Calculated properties

crystal & method & ideal work of separation (W$_{sep}$) [J/m^2] & closest atomic contact across the interface [angstrom] & interface dipole potential step ΔV [eV] \\
\hline
cubic LaN (100) on top of tetragonal Ba$_3$TiS$_5$ (001) & r2SCAN+rVV10 & 0.57 & 2.80 & -0.13 \\